Calculated properties

crystal	case	functional	remark	result
bare Si₀.₅Ge₀.₅(100) with buckled dimers (p(2×2))	etch step CH2F2(g) → CH2F (on 1 Ge) + F (on 1 Si) (CH2F2 breaking its C-F bond), 1.22 nm² cell	rev-vdW-DF2//r²SCAN+rVV10	not checked against measurements; one random arrangement of the alloy	activation barrier (from the adsorbed state) 0.34 eV; transition-state energy (relative to the separated reactants) 0.11 eV; reverse barrier 2.28 eV; overall barrier (largest rise from any state to a later one) 0.34 eV
amorphous SiO2 with 4.1 F per nm²	etch step (*O)3SiF + H2O(g) → (*O)2SiF(OH) + *OH (H2O breaking the Si-O back bond), at the Si that starts bonded to F at 1.56, O at 1.61, O at 1.62 and O at 1.64 Å, whose 1.62 Å bond breaks, 1.45 nm² cell	HSE06-D3(BJ)//r²SCAN+rVV10	r2SCAN+rVV10 missed its lab check on barriers; one patch of a glass that a learned potential made; one site of one small amorphous model; the surface is metastable, as it has a lower form	activation barrier (from the adsorbed state) 1.22 eV; transition-state energy (relative to the separated reactants) 0.97 eV; reverse barrier 2.00 eV; overall barrier (largest rise from any state to a later one) 1.22 eV
clean (111) surface of Pt	reaction Me* → CH2* + H* (ligand's decomposition on a metal; following CH4 → Me* + H), 1.07 nm² cell	r²SCAN+rVV10	its electronic state is in doubt	activation barrier 0.70 eV; reverse barrier 0.61 eV
H/Ge(001)-(2×1), H-covered everywhere but the reaction site	reaction BCl2* + H* → BCl* + HCl(g) (elimination from an adsorbed fragment; the group's Cl leaves with the other site's H, and its B atom bonds to that site) at neighbouring atoms of two dimers in one row (Ge-BCl2 and Ge-H), 2.56 nm² cell	ωB97M-V//r²SCAN+rVV10	not checked against measurements; a higher saddle may lie on the way	activation barrier 3.19 eV; reverse barrier (from the adsorbed products) 0.84 eV